Computed values

WC gives delta-Pd2Al3 a V/N of 15.9 Å³ per atom.